Calculated properties

At the optB88-vdW level, trigonal GaAl2BP4 in P3m1 shows a volume of 18.7 Å³ per atom.
According to r²SCAN, monoclinic Sr2Ag3In in Cm (at 3 GPa) has a volume of 25.0 Å³ per atom.